Within r²SCAN+rVV10, a free-standing (101) slab of polar orthorhombic (Pca21) ZrO<sub>2</sub> with 8 cation layers (polar axis [001], adsorbed species: NH<sub>2</sub>⁻ (positive face) and H⁺ (negative face), 1 each per 37 Å²) (remark: not checked against measurements) is found to have a d_1,2 (cation layers numbered from the P+ surface) of 1.666 Å, a d_2,3 (cation layers numbered from the P+ surface) of 1.866 Å, a d_3,4 (cation layers numbered from the P+ surface) of 1.834 Å, a d_4,5 (cation layers numbered from the P+ surface) of 1.836 Å, a d_5,6 (cation layers numbered from the P+ surface) of 1.799 Å and a d_6,7 (cation layers numbered from the P+ surface) of 1.926 Å.
Within r2SCAN meta-GGA, interstitial oxygen at the Σ3 (111)[1-10] symmetric tilt GB in RhAl (CsCl structure type) (1 solute atom per 0.61 nm²) (remark: not checked against measurements; the fracture surfaces are metastable) is found to have a solute-induced change in the work of separation per solute atom in the Rice-Wang model, solute staying where cleavage leaves it (negative = embrittling) of -1.61 eV, a change in work of separation per unit area (solute left in its as-cleaved position) of -0.42 J m⁻² and an energy to move an interstitial solute from bulk RhAl to the free surface, solute as found on cleavage (negative if bound) of -2.88 eV.
Within LAK on r²SCAN geometries, an H atom (of a hydroxyl; nearest O at 0.977 and 2.00 Å; its O has In at 2.18 Å (which has 5 O), In at 2.30 Å (5 O), In at 2.35 Å (6 O)) at interstitial H (charge +1; as a hydroxyl; nearest metals In at 2.6 Å, In at 2.6 Å, In at 2.7 Å, Ga at 2.8 Å and Ga at 2.8 Å) in amorphous InGaZnO4 of low density (5.53 g/cm³) (remark: such values missed their lab check, which had only other elements; a learned potential made the glass; includes a lasting rearrangement of the glass) is found to have a nuclear quadrupole coupling constant C_Q of ²H of 0.256 MHz and a quadrupolar asymmetry parameter η<sub>Q</sub> of 0.06.
Within r²SCAN+rVV10, tetragonal (P42/nmc) HfO<sub>2</sub> doped with 6.25 at.% Ce (cation basis) (in-plane lattice fixed to the polar phase's (111) plane at 0% biaxial strain, most stable orientation of this phase, one Hf<sub>30</sub>Ce<sub>2</sub>O<sub>64</sub> special quasirandom structure) (remark: not checked against measurements) is found to have a theoretical VBM–CBM gap (counting any defect levels) of 2.73 eV.